When Sc(Me-amd)Cp2 adsorbed on Al/Sc-terminated Al3Sc(111) (Me-amd: N,N'-dimethylacetamidinate) is calculated with optB88-vdW//rev-vdW-DF2 (remark: the same calculation in rev-vdW-DF2 missed its lab check), the surface binding energy of the adsorbate, Eb (negative if bound) is -1.32 eV and the ΔE_form (ref. Sc(s), CH4(g), NH3(g), H2(g)) is 10.84 eV.